Calculated properties

With PET-OMAD-S (machine-learned potential), we obtain for spinel Si3N4 (+2.4% [001] uniaxial strain, lateral dimensions fixed) an elastic strain energy of 7.590 meV atom⁻¹ and a σ_uniaxial (tensile > 0) of 11.83 GPa. Calculations on CsNaSeF6 (P312) (+2% biaxial strain in the (0001) plane, other dimensions held) with PET-MAD-S 1.6 (machine-learned potential) yield an elastic strain energy of 2.616 meV atom⁻¹ and a half-trace of the in-plane stress tensor (compression negative) of 0.993 GPa. With r2SCAN+SOC, we obtain for ordered Sn0.5Ge2.5N4 (F-43m) (biaxially strained by -0.8% in the (001) plane) an elastic strain energy of 1.501 meV atom⁻¹ and a half-trace of the in-plane stress tensor (compression negative) of -2.903 GPa. Calculations on Cs2NaRhF6 (Fm-3m) (biaxially strained by +1.5% in the (001) plane) with DFT (r2SCAN) yield an elastic strain energy of 1.564 meV atom⁻¹ and a half-trace of the in-plane stress tensor (compression negative) of 0.974 GPa. Calculations on scheelite LuNbO4 (I41/a) (-0.5% biaxial strain in the (001) plane) with PET-MAD-S 1.6 (machine-learned potential) yield an elastic strain energy of 0.655 meV atom⁻¹ and a half-trace of the in-plane stress tensor (compression negative) of -1.794 GPa. With DFT (PBEsol), we obtain for fergusonite LuTaO4 (C2/c) (biaxially strained by -0.8% in the (001) plane) an elastic strain energy of 1.263 meV atom⁻¹ and a half-trace of the in-plane stress tensor (compression negative) of -2.187 GPa. Calculations on Mg2PbSiSb4 (I-4) (+0.8% biaxial strain in the (001) plane) with optB88-vdW yield an elastic strain energy of 0.577 meV atom⁻¹ and a half-trace of the in-plane stress tensor (compression negative) of 0.344 GPa. With DFT (PBEsol), we obtain for Na2Pb2S3 (C2/m) (+1.5% [001] uniaxial strain, lateral dimensions fixed) an elastic strain energy of 0.691 meV atom⁻¹ and a σ_uniaxial (tensile > 0) of 0.521 GPa. Calculations on HgTe (F-43m) (+2% uniaxial strain along [111]) with DFT (PBEsol) yield an elastic strain energy of 2.234 meV atom⁻¹ and a σ_uniaxial (tensile > 0) of 1.075 GPa. Calculations on orthorhombic CsPbBr3 (-1.2% uniaxial deformation along [100]) with PET-OMAD-S+D3(BJ) (machine-learned potential) yield an elastic strain energy of 0.235 meV atom⁻¹ and a σ_uniaxial (tensile > 0) of -0.181 GPa. Calculations on ordered AlAs0.5Sb0.5 (P3m1) ((0001) biaxial strain, ε_∥ = +1%, ε_⊥ = 0) with r2SCAN+rVV10 yield an elastic strain energy of 2.502 meV atom⁻¹ and a half-trace of the in-plane stress tensor (compression negative) of 1.536 GPa. With DFT (r2SCAN), we obtain for InAl5As3Sb3 (P3m1) (-1.5% biaxial strain in the (11-20) plane, other dimensions held) an elastic strain energy of 5.855 meV atom⁻¹ and a half-trace of the in-plane stress tensor (compression negative) of -2.385 GPa. Calculations on Cu3Au-type Ni3In (+2.4% [001] uniaxial strain, lateral dimensions fixed) with MACE-MPA-0 (machine-learned potential) yield an elastic strain energy of 4.750 meV atom⁻¹ and a σ_uniaxial (tensile > 0) of 4.692 GPa. With DFT (LDA), we obtain for La2Zn2PSbO2 (P4mm) (-1.5% uniaxial deformation along [100]) an elastic strain energy of 1.872 meV atom⁻¹ and a σ_uniaxial (tensile > 0) of -2.218 GPa. With DFT (r2SCAN), we obtain for α-PbO2-type TiO2 (+5.4% shear deformation between [001] and [100]) an elastic strain energy of 12.20 meV atom⁻¹ and a tangential stress of 7.050 GPa. With revTPSS, we obtain for ordered Mg0.75Zn0.25O (Pm-3m) (biaxially strained by +1% in the (001) plane) an elastic strain energy of 1.265 meV atom⁻¹ and a half-trace of the in-plane stress tensor (compression negative) of 3.004 GPa.